harmonic transition-state theory on RPBE//rev-vdW-DF2 run on loss of one Br atom from adsorbed SiBr3I to the surface, forming SiBr2I* and Br*, on Si-terminated MoSi2(112) in the tetragonal phase (remark: an adsorbate has partly split; the reactant is unbound in this method, so this means little) finished: log10(k1/s⁻¹), forward step, T = 200 °C = 12.5, log10(k1/s⁻¹), forward step, T = 300 °C = 12.4, log10(k1/s⁻¹), forward step, T = 400 °C = 12.4